DFT results

SrCdSn2O6 (R3); PBEsol; Hill-averaged shear modulus GH 46.70 GPa; modulus of elasticity (Hill average) 124.8 GPa; maximum phonon frequency at Γ (simulation cell) 606.5 cm^-1; formation energy referenced to the R-3 phases of CdSnO3 and SrSnO3 -2.885 meV atom⁻¹; ν_VRH 0.336; polycrystalline longitudinal sound velocity 5.435 km s⁻¹
BaYAgSTe2 (Cmcm, orthorhombic); r²SCAN; hole conductivity effective mass (directional harmonic mean) 0.373 m0; Hill-averaged shear modulus GH 26.42 GPa; modulus of elasticity (Hill average) 66.18 GPa; maximum phonon frequency at Γ (simulation cell) 231.5 cm^-1; ν_VRH 0.253; polycrystalline longitudinal sound velocity 3.707 km s⁻¹
TiSi3C4 (R3m, rhombohedral); AM05; calculated bandgap energy 1.1 eV
ZrTa3C4 (Pm-3m, cubic); PBEsol; cell parameter a 4.490 Å; crystal density 12.52 g/cc; mean nearest-neighbor separation 2.245 Å
ZnVN2 (R-3m), on the lattice of MgVN2; r²SCAN; mean nearest-neighbor separation 2.059 Å; mean Zn-site bond distance (CN = 6) 2.154 Å
NbTa2Mo3 (Amm2, orthorhombic); BEEF-vdW; density of states N(E) averaged over approximately EF ± 0.2 eV 0.694 states/eV per atom
LaNiBi (P63/mmc, hexagonal); WC; density of states N(E) averaged over approximately EF ± 0.2 eV 0.530 states/eV per atom
TaAgZnIn (P4mm, tetragonal); r²SCAN; minimum optical phonon frequency ω_min at the Γ point (imaginary modes negative) 73.93 cm^-1